Formula & Space group & Case & Theory & Frequency below which heat is carried (50%) [cm-1] & Frequency below which heat is carried (90%) [cm-1] \\
\hline
K$_{2}$Zn(SeO$_{3}$)$_{2}$ & R-3m & at 300 kelvin & r2SCAN & 60 & 200 \\
SrZnB2O5 & C2 & at 300 K & r2SCAN & 50 & 129 \\
double perovskite Gd$_{2}$ZnTiO$_{6}$ & - & at 300 kelvin & r2SCAN & 52 & 170 \\
ZnPdScO$_{4}$ & C2/c & at 300 kelvin & r2SCAN & 62 & 149 \\
TiTa$_{2}$O$_{6}$ & P4$_{2}$/mnm & at 600 kelvin & r2SCAN+U & 76 & 249 \\
Y$_{2}$Cu$_{2}$O$_{5}$ & C2/m & at 300 kelvin & r2SCAN & 71 & 320 \\
MnV$_{4}$O$_{12}$ & C2 & at 300 kelvin & r2SCAN+U & 54 & 351 \\
CaScGaS$_{4}$ & Imma & at 300 kelvin & r2SCAN & 57 & 147 \\